Computed values

InGaZnO4 (amorphous, low density, 5.24 g/cm³), Ga atom (bonded to 4 O; 3.33 Å from the defect) at an O vacancy holding one H (charge -1; as H on metal; the missing O was bonded to 2 In and 1 Zn; nearest metals In at 1.5 Å, In at 1.8 Å, Zn at 2.1 Å, Ga at 3.3 Å and Zn at 3.5 Å)
functional: r²SCAN
remark: not checked against measurements; a learned potential made the glass; it may ionize in a larger cell; metals trap two of the electrons, and in HSE06 such forms are almost never as stable as charge +1; without the cell's charged background, about 0.2 eV higher per unit of positive charge; with the core hole its sign may differ
initial-state Ga 1s core-level binding energy shift relative to the Ga average in the defect-free film: -0.06 eV
initial-state Ga 1s core-level binding energy shift relative to the same atom in the defect-free structure: 0.02 eV

amorphous In-Ga-Zn oxide (In:Ga:Zn = 4:1:1), Ga atom (with a share of the trapped electrons; neighbours O at 1.86, 1.91 and 1.96 Å; nearest metal In at 2.78 Å; 4.8 Å from the defect) at an O vacancy holding one H (charge -1; as H on metal; the missing O was bonded to 3 In; nearest metals In at 2.0 Å, In at 2.1 Å, In at 2.3 Å, In at 3.1 Å and In at 3.3 Å)
functional: r²SCAN
remark: not checked against measurements; a learned potential made the glass; metals trap two of the electrons, and in HSE06 such forms are almost never as stable as charge +1; includes a lasting rearrangement of the glass; without the cell's charged background, about 0.2 eV higher per unit of positive charge; with the core hole its sign may differ
initial-state Ga 1s core-level binding energy shift relative to the Ga average in the defect-free film: 0.41 eV
initial-state Ga 1s core-level binding energy shift relative to the same atom in the defect-free structure: 0.19 eV

non-crystalline Ga-Zn oxide of metal composition Ga:Zn = 2:1, Ga atom (bonded to 4 O; 3.24 Å from the defect) at interstitial H (charge +1; as a hydroxyl; nearest metals Zn at 2.3 Å, Ga at 2.4 Å, Zn at 2.5 Å, Ga at 2.7 Å and Ga at 3.2 Å)
functional: r²SCAN
remark: not checked against measurements; a learned potential made the glass; includes a lasting rearrangement of the glass; without the cell's charged background, about 0.2 eV higher per unit of positive charge; with the core hole its sign may differ
initial-state Ga 1s core-level binding energy shift relative to the Ga average in the defect-free film: 0.19 eV
initial-state Ga 1s core-level binding energy shift relative to the same atom in the defect-free structure: -0.03 eV

amorphous In-Ga oxide (In:Ga = 1:2), Ga atom (bonded to 5 O; to 4 O without the defect; 3.58 Å from the defect) at an O vacancy (charge 0; the missing O was bonded to 3 Ga; nearest metals Ga at 1.6 Å, Ga at 2.0 Å, Ga at 2.1 Å, In at 3.3 Å and Ga at 3.4 Å)
functional: r²SCAN
remark: not checked against measurements; a learned potential made the glass; includes a lasting rearrangement of the glass; with the core hole its sign may differ
initial-state Ga 1s core-level binding energy shift relative to the Ga average in the defect-free film: -0.25 eV
initial-state Ga 1s core-level binding energy shift relative to the same atom in the defect-free structure: -0.18 eV

amorphous In-Ga oxide (In:Ga = 1:1), Ga atom (bonded to 5 O; to 4 O without the defect; 3.51 Å from the defect) at an O vacancy (charge 0; the missing O was bonded to 1 In and 2 Ga; nearest metals In at 1.3 Å, Ga at 1.6 Å, In at 3.5 Å, Ga at 3.5 Å and Ga at 3.5 Å)
functional: r²SCAN
remark: not checked against measurements; a learned potential made the glass; includes a lasting rearrangement of the glass; with the core hole its sign may differ
initial-state Ga 1s core-level binding energy shift relative to the Ga average in the defect-free film: 0.48 eV
initial-state Ga 1s core-level binding energy shift relative to the same atom in the defect-free structure: 0.06 eV

amorphous phase of In-Ga-Zn-O with 2:1:1 cation stoichiometry, Ga atom (neighbours O at 1.81, 1.83, 1.83 and 1.86 Å; nearest metal Zn at 2.75 Å), defect-free, quenched sample 8
functional: r²SCAN
remark: not checked against measurements; a learned potential made the glass
initial-state Ga 1s core-level binding energy shift relative to the Ga average in the defect-free film: -0.48 eV

amorphous phase of In-Ga-Zn-O with 1:4:1 cation stoichiometry, Ga atom (bonded to 4 O; 3.83 Å from the defect) at an O vacancy holding two H (charge 0; as two H on metals; the missing O was bonded to 3 Ga and 1 Zn; nearest metals Ga at 1.7 Å, Ga at 2.0 Å, Ga at 2.4 Å, Zn at 2.7 Å and Ga at 3.5 Å)
functional: r²SCAN
remark: not checked against measurements; a learned potential made the glass; with the core hole its sign may differ
initial-state Ga 1s core-level binding energy shift relative to the Ga average in the defect-free film: -0.40 eV
initial-state Ga 1s core-level binding energy shift relative to the same atom in the defect-free structure: 0.12 eV

amorphous phase of In-Ga-Zn-O with 2:1:2 cation stoichiometry, Ga atom (with a share of the trapped electrons; neighbours O at 1.86, 1.95 and 1.98 Å; nearest metal In at 2.62 Å; 1.84 Å from the defect) at an O vacancy holding one H (charge -1; as H on metal; the missing O was bonded to 3 In and 1 Ga; nearest metals Ga at 1.8 Å, In at 2.2 Å, In at 2.4 Å, In at 2.5 Å and Ga at 3.4 Å)
functional: r²SCAN
remark: not checked against measurements; a learned potential made the glass; it may ionize in a larger cell; metals trap two of the electrons, and in HSE06 such forms are almost never as stable as charge +1; without the cell's charged background, about 0.2 eV higher per unit of positive charge; with the core hole its sign may differ
initial-state Ga 1s core-level binding energy shift relative to the Ga average in the defect-free film: 0.34 eV
initial-state Ga 1s core-level binding energy shift relative to the same atom in the defect-free structure: 0.22 eV